Simulation summary

r²SCAN+rVV10 gives hexagonal NaLiBrCl (P63mc, hexagonal) an electron mass m* in the basal (ab) plane of 0.39 m_e and an effective electron mass in the c direction of 0.48 m_e. r²SCAN+rVV10 predicts that trigonal Fr3H2Cl (P-3m1, trigonal) has an electron mass m* in the basal (ab) plane of 0.43 m_e and an effective electron mass in the c direction of 0.51 m_e.